DFT results

Formula & Symmetry & Case & Functional & Result \\
\hline
cubic PtGaSn & F$\bar{4}$3m, #216 & - & r2SCAN & shear modulus of elasticity 28 GPa; Young's modulus E 78 GPa \\
trigonal Ba$_6$CaNi$_2$W$_3$O$_{18}$ & P$\bar{3}$m1, #164 & - & r2SCAN+U & maximum local magnetic moment 1.74 μ_B; saturation magnetization 0.00 T; energy advantage of parallel spin alignment over the best alternative arrangement -5 meV per magnetic atom \\
triclinic Co$_2$Sn$_{13}$(100) & P$\bar{1}$, #2 & nonmagnetic calculation & r2SCAN & electron work function 4.25 eV \\
monoclinic Fe$_3$Al$_4$(10$\bar{1}$) & C2/m, #12 & - & r2SCAN & E$_{surf}$ 1.95 J/m^2 \\
wurtzite BeS & - & - & r2SCAN & shear modulus of elasticity 69 GPa; Young's modulus E 167 GPa \\
Hf5Ru8In5 & Cmmm & - & r2SCAN & formation energy per atom -0.52 eV atom⁻¹ \\
NiSn4 & P3121 & - & r2SCAN & formation energy per atom 0.04 eV atom⁻¹ \\
triclinic TlBiMoO$_5$ & P$\bar{1}$, #2 & - & r2SCAN & weighted surface energy of the Wulff shape 0.20 J/m^2; fraction of the Wulff shape covered by the predominant {hkl} family 43 %; Wulff shape flatness 1.97; degree of elongation of the equilibrium particle shape 1.1; 5 nm particle formation energy -1.642 eV atom⁻¹ \\
cubic Ba$_2$HfSnO$_6$ & Fm$\bar{3}$m, #225 & - & r2SCAN & self-trapping energy E$_{ST}$ for electrons 0.61 eV; electron polaron level below the CBM 2.03 eV \\
hexagonal LaNi$_4$Ru & P$\bar{6}$2m, #189 & - & r2SCAN & atomic volume 14.7 Å³/atom \\
tetragonal Zn$_3$BeSe$_4$ & P$\bar{4}$m2, #115 & - & HSE06 & calculated E$_g$ 2.94 eV \\
orthorhombic Ga$_2$SiO$_5$ & Pnma, #62 & - & r2SCAN & magnetization M 0.00 μB/atom \\
monoclinic BiInO$_2$F$_2$ & P2/c, #13 & - & r2SCAN+rVV10 & magnetization M 0.00 μB/atom \\
trigonal TlGeAsO$_6$ & P312, #149 & - & HSE06 & calculated E$_g$ 2.38 eV \\
monoclinic Y$_3$SiTe$_2$ & C2/m, #12 & - & r2SCAN+rVV10 & shear modulus of elasticity 40 GPa; Young's modulus E 100 GPa \\
MgVO2 & R-3m & ion: O, by: vacancy, directions: 1 & a search for hops corrected in HSE06 (with a learned potential, which alone relaxed some or all structures) & V_O hopping barrier E$_{mig}$ for the easiest percolating pathway at the HSE06 level 3.11 eV \\